Calculated properties

At the r2SCAN meta-GGA level, hexagonal B6 Hf2 Nb1 (space group P6/mmm) shows a calculated band gap with SOC of 0.00 eV.
According to r2SCAN meta-GGA, hexagonal Cu1 Mg1 Sn1 (space group P-62m) has a calculated band gap with SOC of 0.00 eV.
At the r2SCAN+rVV10 level, triclinic C<sub>24</sub>H<sub>24</sub>Cl<sub>6</sub>Sb (space group P-1) shows a calculated band gap with SOC of 0.00 eV.
At the HSE06 hybrid DFT level, triclinic Fe2 La1 O12 Sr3 Ta2 (space group P1) shows a calculated band gap with SOC of 1.02 eV.
At the r2SCAN meta-GGA level, orthorhombic Mg2 Pt2 Zn1 (space group Immm) shows a calculated band gap with SOC of 0.00 eV.
At the r2SCAN meta-GGA level, hexagonal Mg6 Rh1 Sb2 (space group P-62m) shows a calculated band gap with SOC of 0.00 eV.
At the r2SCAN+rVV10 level, monoclinic Ag1 Br6 Pb1 Tl2 (space group P2<sub>1</sub>/c) shows a calculated band gap with SOC of 0.00 eV.
According to r2SCAN meta-GGA, Ti4InC2Bi (space group P-6m2) has a calculated band gap with SOC of 0.00 eV.
At the r2SCAN meta-GGA level, YbFe4Al8 (space group I4/mmm) shows a calculated band gap with SOC of 0.00 eV.
According to r2SCAN meta-GGA, tetragonal ordered LaPt<sub>2</sub>Ge<sub>0.5</sub>Si<sub>1.5</sub> (space group P-4m2) has a calculated band gap with SOC of 0.00 eV.
At the HSE06 hybrid DFT level, orthorhombic Pb1 Se4 Sn3 (space group Cmmm) shows a calculated band gap with SOC of 0.00 eV.
At the HSE06 hybrid DFT level, trigonal Ag2 Cl9 Pb1 Rb3 (space group P-3m1) shows a calculated band gap with SOC of 0.00 eV.